Calculated properties

Task: estimate the r²SCAN result for NiPt2O6 (P-31m).
Answer: mean Ni spin magnetic moment including the spin polarization it induces 3.99 μ_B